{"compound": "gaseous Hf(SiMe3)(NMe2)3", "method": "PBE0-D3(BJ)", "dipole moment [D]": 2.67, "HOMO energy [eV]": -5.65, "theoretical HOMO-LUMO gap [eV]": 5.30, "zero-point energy [kJ/mol]": 931.9, "standard entropy at 298 K [J/(mol K)]": 681, "harmonic wavenumber of the strongest infrared band [cm-1]": 2974}